{"formula": "Si: the Si(001) surface with 1 As, 1 P and 4 H added, structure e6de13", "xc": "r2SCAN meta-GGA", "energy relative to the initial configuration [eV]": -0.83}